Calculated properties

Li7SiSb in P3m1 by r2SCANh -> formation energy -0.46 eV per atom